WC gives Sc$_2$Hf$_2$Pd$_9$Pt$_3$ [I4/mmm, tetragonal] (remark: doubtful: it includes the strain energy of another functional's geometry) an E$_f$ of -1.0 eV/atom.
rigid-ion Morse (force field) gives Ba4Zr3O10 [I4/mmm] (at 8 GPa) a volume of 15 Å^3/atom.
MACE-MPA-0 (machine-learned potential) gives Rb$_2$CdTiO$_4$ [I$\bar{4}$, tetragonal] a minimum optical phonon frequency ω$_{min}$ at the Γ point (imaginary modes negative) of 44.62 cm⁻¹.
TASK predicts that InAl$_6$P$_7$ [R3m, rhombohedral] has a hole conductivity effective mass (directional harmonic mean) of 0.430 m₀.